Computed values

Task: estimate the DFT (r2SCAN) result for IrMoB (P6₃mc).
Answer: volume 12.2 Å³ per atom

Task: estimate the DFT (r2SCAN) result for the (11̄0) surface of Mo₆AuLi₁₁O₂₄ (P1).
Answer: surface energy 0.42 J/m²

Q: What does r2SCAN+rVV10 give for Ge28Sb3 (R3m)?
A: The volume is 23.6 Å³ per atom.

Q: What does DFT (r2SCAN) give for RuBi₁₂O₂₀ (R3)?
A: The total magnetic moment per atom is 0.00 Bohr magnetons per atom.

Task: estimate the r2SCAN+U result for V₂Sc₂O₇ (Fd3̄m).
Answer: calculated band-gap energy 0.62 eV

Task: estimate the DFT (r2SCAN) result for MoSr₃O₆ (P1).
Answer: ΔE_f -2.87 eV atom⁻¹

Q: What does DFT (r2SCAN) give for LaSi₂N₃Cl₂ (R32)?
A: The volume is 18.4 Å³ per atom.

Task: estimate the DFT (r2SCAN) result for the (110) surface of CoAcSi₃ (I4mm) (spin-restricted).
Answer: surface energy 1.16 J/m²

Q: What does r2SCAN+rVV10 give for the (100) surface of AcSCl (Pnma)?
A: The surface energy is 0.63 J/m².

Task: estimate the DFT (r2SCAN) result for MgBa₂TeO₆ (Fm3̄m).
Answer: ΔE_f -2.52 eV atom⁻¹

Task: estimate the DFT (r2SCAN) result for Ho₂PbTe₄ (Pnma).
Answer: density ρ 7.27 g cm⁻³ and energy relative to the most stable decomposition products 38 meV per atom

Task: estimate the r2SCAN+rVV10 result for Nb₂Y₃CTe₃ (P4/mmm).
Answer: density ρ 6.80 g cm⁻³, energy relative to the most stable decomposition products 336 meV per atom, E_coh 5.54 eV atom⁻¹ and DOS at E_F 0.49 per eV per atom

Q: What does DFT (r2SCAN) give for the (001) surface of Pt₃W (Pmmn)?
A: The E_vac − E_F is 5.28 eV.

Q: What does hybrid DFT (HSE06) give for Al₄Zn₇Ag₄GeTe₁₆ (P4̄)?
A: The total magnetic moment per atom is 0.00 Bohr magnetons per atom.

Task: estimate the DFT (r2SCAN) result for the (101) surface of ZrHf₅N₅ (C2/m).
Answer: surface energy 1.72 J/m²

Task: estimate the DFT (r2SCAN) result for Pb₄Al₂TaZr₇MgN₄ (Pm).
Answer: ΔE_f -0.90 eV atom⁻¹